Calculated properties

With LAK on r²SCAN geometries, we obtain for an O atom (bonded to 1 In, 1 Ga and 2 Zn at 1.82 to 2.17 Å) in amorphous indium gallium zinc oxide with an atomic ratio of In:Ga:Zn = 2:1:2 (defect-free quenched configuration #1) (remark: such values missed their lab check; a learned potential made the glass) a nuclear quadrupole coupling constant C_Q of ¹⁷O of -1.71 MHz. Calculations on an O atom (bonded to 1 In, 1 Ga and 1 Zn; 2.38 Å from the defect) at an O vacancy holding one H (charge +1; as H on metal; the missing O was bonded to 3 In and 1 Ga; nearest metals Ga at 1.9 Å, In at 2.3 Å, In at 2.4 Å, In at 2.5 Å and In at 3.0 Å) in reduced-density amorphous InGaZnO4 (ρ = 5.53 g cm⁻³) with r2SCAN (remark: such values missed their lab check; a learned potential made the glass) yield a nuclear quadrupole coupling constant C_Q of ¹⁷O of 4.57 MHz and an EFG asymmetry parameter η of 0.64. Calculations on an O atom (bonded to 2 In, 1 Ga and 1 Zn; 3.82 Å from the defect) at an O vacancy holding two H (charge 0; as two H on metals; the missing O was bonded to 3 In and 1 Zn; nearest metals In at 2.1 Å, Zn at 2.3 Å, In at 2.5 Å, In at 2.6 Å and Zn at 3.4 Å) in amorphous In-Ga-Zn oxide (In:Ga:Zn = 1:1:2) with LAK on r²SCAN geometries (remark: such values missed their lab check; a learned potential made the glass; includes a lasting rearrangement of the glass) yield a nuclear quadrupole coupling constant C_Q of ¹⁷O of -2.99 MHz. With r²SCAN with semicore states, we obtain for an O atom (bonded to 3 Ga at 1.82 to 1.85 Å) in amorphous Ga2O3 (defect-free, quenched sample 3) (remark: such values missed their lab check; a learned potential made the glass) a nuclear quadrupole coupling constant C_Q of ¹⁷O of 5.53 MHz. With LAK on r²SCAN geometries, we obtain for an O atom (bonded to 2 In and 3 Zn; 2.96 Å from the defect) at an O vacancy holding one H (charge +1; as H on metal; the missing O was bonded to 3 In and 1 Zn; nearest metals In at 2.0 Å, In at 2.4 Å, In at 2.5 Å, Zn at 2.9 Å and In at 3.4 Å) in amorphous indium gallium zinc oxide with an atomic ratio of In:Ga:Zn = 5:1:3 (remark: such values missed their lab check; a learned potential made the glass; the structure isn't a minimum in HSE06) a nuclear quadrupole coupling constant C_Q of ¹⁷O of -1.64 MHz. With HSE06 on r²SCAN geometries, we obtain for an O atom (neighbours In at 2.10 Å (which has 5 O), In at 2.16 Å (5 O), In at 2.22 Å (6 O); 3.62 Å from the defect) at an O vacancy holding one H (charge -1; as H on metal; the missing O was bonded to 3 In and 1 Ga; nearest metals In at 2.0 Å, Ga at 2.1 Å, In at 2.5 Å, In at 3.3 Å and In at 3.6 Å) in amorphous indium gallium oxide with an atomic In:Ga ratio of 3:1 (remark: such values missed their lab check; a learned potential made the glass; it may ionize in a larger cell; metals trap two of the electrons, and in HSE06 such forms are almost never as stable as charge +1; includes a lasting rearrangement of the glass) a nuclear quadrupole coupling constant C_Q of ¹⁷O of 3.00 MHz and an EFG asymmetry parameter η of 0.63. Calculations on an O atom (bonded to 4 Ga; 2.86 Å from the defect) at an O vacancy (charge +2; the missing O was bonded to 1 In and 2 Ga; nearest metals Ga at 2.1 Å, Ga at 2.3 Å, Ga at 2.5 Å, In at 2.9 Å and Ga at 2.9 Å) in amorphous In-Ga-Zn oxide (In:Ga:Zn = 1:4:1) with r2SCAN (remark: such values missed their lab check; a learned potential made the glass) yield a nuclear quadrupole coupling constant C_Q of ¹⁷O of 2.76 MHz and an EFG asymmetry parameter η of 0.62. Calculations on an O atom (bonded to 1 Ga and 3 Zn; 3.26 Å from the defect) at an O vacancy (charge +2; the missing O was bonded to 1 In, 1 Ga and 1 Zn; nearest metals In at 2.3 Å, Zn at 2.5 Å, Ga at 2.7 Å, In at 3.4 Å and In at 3.5 Å) in amorphous indium gallium zinc oxide with an atomic ratio of In:Ga:Zn = 1:1:4 with LAK on r²SCAN geometries (remark: such values missed their lab check; a learned potential made the glass) yield a nuclear quadrupole coupling constant C_Q of ¹⁷O of -2.20 MHz. Calculations on an O atom (bonded to 4 In at 2.10 to 2.40 Å) in amorphous indium gallium zinc oxide with an atomic ratio of In:Ga:Zn = 4:1:1 (defect-free quenched configuration #3) with r2SCAN (remark: such values missed their lab check; a learned potential made the glass; the sign means little, as η is near 1) yield a nuclear quadrupole coupling constant C_Q of ¹⁷O of -2.95 MHz and an EFG asymmetry parameter η of 0.93. With r2SCAN, we obtain for an O atom (bonded to 2 In, 1 Ga and 1 Zn at 1.99 to 2.18 Å) in amorphous indium gallium zinc oxide with an atomic ratio of In:Ga:Zn = 3:1:1 (defect-free quenched configuration #1) (remark: such values missed their lab check; a learned potential made the glass) a nuclear quadrupole coupling constant C_Q of ¹⁷O of 2.36 MHz and an EFG asymmetry parameter η of 0.86. With r2SCAN, we obtain for an O atom (bonded to 3 Ga at 1.83 to 1.98 Å) (the higher in coupling of 2 such) in amorphous gallium zinc oxide with an atomic Ga:Zn ratio of 2:1 (defect-free quenched configuration #2) (remark: such values missed their lab check; a learned potential made the glass) a nuclear quadrupole coupling constant C_Q of ¹⁷O of 5.78 MHz and an EFG asymmetry parameter η of 0.38. With LAK on r²SCAN geometries, we obtain for an O atom (bonded to 1 In and 3 Zn at 1.88 to 2.09 Å) in amorphous indium zinc oxide with an atomic In:Zn ratio of 1:2 (defect-free quenched configuration #2) (remark: such values missed their lab check; a learned potential made the glass) a nuclear quadrupole coupling constant C_Q of ¹⁷O of 2.30 MHz. Calculations on an O atom (bonded to 1 In, 1 Ga and 1 Zn; 3.77 Å from the defect) at an O vacancy (charge 0; the missing O was bonded to 2 In and 1 Ga; nearest metals In at 2.2 Å, In at 2.3 Å, Ga at 2.9 Å, In at 3.0 Å and Zn at 3.4 Å) in amorphous In-Ga-Zn oxide (In:Ga:Zn = 2:3:1) with LAK on r²SCAN geometries (remark: such values missed their lab check; a learned potential made the glass; it may ionize in a larger cell) yield a nuclear quadrupole coupling constant C_Q of ¹⁷O of 5.77 MHz. With r2SCAN, we obtain for an O atom (bonded to 1 In, 1 Ga and 2 Zn; 3.10 Å from the defect) at interstitial H (charge -1; as a hydroxyl; nearest metals Zn at 2.4 Å, Zn at 2.6 Å, Ga at 2.7 Å, In at 2.8 Å and In at 2.8 Å) in amorphous indium gallium zinc oxide with an atomic ratio of In:Ga:Zn = 4:2:3 (remark: such values missed their lab check; a learned potential made the glass; metals trap two of the electrons, and in HSE06 such forms are almost never as stable as charge +1) a nuclear quadrupole coupling constant C_Q of ¹⁷O of 2.37 MHz and an EFG asymmetry parameter η of 0.81. With HSE06 on r²SCAN geometries, we obtain for an O atom (bonded to 2 In and 2 Zn; 2.74 Å from the defect) at interstitial H (charge -1; as H on metal; nearest metals In at 1.9 Å, In at 2.0 Å, In at 2.2 Å, Zn at 2.9 Å and In at 3.5 Å) in amorphous indium gallium zinc oxide with an atomic ratio of In:Ga:Zn = 5:1:6 (remark: such values missed their lab check; a learned potential made the glass; usually not the lowest form at this charge; includes a lasting rearrangement of the glass) a nuclear quadrupole coupling constant C_Q of ¹⁷O of 1.43 MHz. Calculations on an O atom (bonded to 1 In and 3 Zn; 3.23 Å from the defect) at an O vacancy (charge +2; the missing O was bonded to 1 In and 3 Zn; nearest metals Zn at 2.3 Å, Zn at 2.3 Å, Zn at 2.5 Å, In at 2.5 Å and Zn at 3.0 Å) in amorphous indium zinc oxide with an atomic In:Zn ratio of 1:1 with LAK on r²SCAN geometries (remark: such values missed their lab check; a learned potential made the glass) yield a nuclear quadrupole coupling constant C_Q of ¹⁷O of -2.47 MHz. With LAK on r²SCAN geometries, we obtain for an O atom (bonded to 1 In, 1 Ga and 2 Zn; 2.63 Å from the defect) at interstitial H (charge -1; as H on metal; nearest metals Zn at 1.6 Å, In at 2.2 Å, Ga at 2.2 Å, Ga at 3.3 Å and Zn at 3.6 Å) in amorphous In-Ga-Zn oxide (In:Ga:Zn = 1:2:1) (remark: such values missed their lab check; a learned potential made the glass; usually not the lowest form at this charge; includes a lasting rearrangement of the glass) a nuclear quadrupole coupling constant C_Q of ¹⁷O of -2.87 MHz. Calculations on an O atom (bonded to 4 In; to 3 In without the defect; 3.68 Å from the defect) at interstitial H (charge +1; as a hydroxyl; nearest metals In at 2.7 Å, In at 2.7 Å, In at 2.8 Å, In at 2.8 Å and In at 2.9 Å) in amorphous indium gallium zinc oxide with an atomic ratio of In:Ga:Zn = 10:1:1 with r2SCAN (remark: such values missed their lab check; a learned potential made the glass) yield a nuclear quadrupole coupling constant C_Q of ¹⁷O of 1.51 MHz and an EFG asymmetry parameter η of 0.86. With r2SCAN, we obtain for an O atom (bonded to 2 In, 1 Ga and 1 Zn; 3.37 Å from the defect) at an O vacancy holding two H (charge 0; as two H on metals; the missing O was bonded to 1 In, 1 Ga and 1 Zn; nearest metals Ga at 2.2 Å, Zn at 2.2 Å, In at 2.3 Å, Zn at 3.3 Å and Zn at 3.5 Å) in amorphous indium gallium zinc oxide with an atomic ratio of In:Ga:Zn = 1:3:6 (remark: such values missed their lab check; a learned potential made the glass) a nuclear quadrupole coupling constant C_Q of ¹⁷O of 5.01 MHz and an EFG asymmetry parameter η of 0.08. With r2SCAN, we obtain for an O atom (bonded to 2 In and 1 Ga; 2.83 Å from the defect) at an O vacancy holding one H (charge +1; as H on metal; the missing O was bonded to 3 In and 1 Ga; nearest metals In at 1.9 Å, In at 2.2 Å, In at 2.6 Å, Ga at 2.7 Å and In at 3.8 Å) in amorphous In-Ga-Zn oxide (In:Ga:Zn = 3:2:1) (remark: such values missed their lab check; a learned potential made the glass) a nuclear quadrupole coupling constant C_Q of ¹⁷O of 5.32 MHz and an EFG asymmetry parameter η of 0.12. With HSE06 on r²SCAN geometries, we obtain for an O atom (bonded to 3 Ga; 3.33 Å from the defect) at an O vacancy holding two H (charge 0; as two H on metals; the missing O was bonded to 1 In and 3 Ga; nearest metals Ga at 2.1 Å, Ga at 2.1 Å, In at 2.3 Å, Ga at 2.8 Å and In at 3.5 Å) in amorphous indium gallium oxide with an atomic In:Ga ratio of 1:5 (remark: such values missed their lab check; a learned potential made the glass) a nuclear quadrupole coupling constant C_Q of ¹⁷O of 5.79 MHz. Calculations on an O atom (bonded to 1 In and 2 Zn; 1.86 Å from the defect) at interstitial H (charge -1; as a hydroxyl; nearest metals Zn at 2.4 Å, Zn at 2.4 Å, Zn at 2.6 Å, In at 2.6 Å and In at 2.7 Å) in amorphous indium gallium zinc oxide with an atomic ratio of In:Ga:Zn = 3:1:2 with LAK on r²SCAN geometries (remark: such values missed their lab check; a learned potential made the glass; it may ionize in a larger cell; metals trap two of the electrons, and in HSE06 such forms are almost never as stable as charge +1) yield a nuclear quadrupole coupling constant C_Q of ¹⁷O of 4.03 MHz. With LAK on r²SCAN geometries, we obtain for an O atom (bonded to 1 Ga and 2 Zn at 1.84 to 2.09 Å) in amorphous indium gallium zinc oxide with an atomic ratio of In:Ga:Zn = 2:1:3 (defect-free quenched configuration #2) (remark: such values missed their lab check; a learned potential made the glass) a nuclear quadrupole coupling constant C_Q of ¹⁷O of -3.31 MHz. Calculations on an O atom (bonded to 1 In and 2 Ga; 2.77 Å from the defect) at interstitial H (charge +1; as a hydroxyl; nearest metals Ga at 2.3 Å, In at 2.4 Å, Ga at 2.5 Å, Ga at 2.8 Å and In at 3.0 Å) in amorphous indium gallium zinc oxide with an atomic ratio of In:Ga:Zn = 2:1:1 with r2SCAN (remark: such values missed their lab check; a learned potential made the glass) yield a nuclear quadrupole coupling constant C_Q of ¹⁷O of 4.75 MHz and an EFG asymmetry parameter η of 0.74.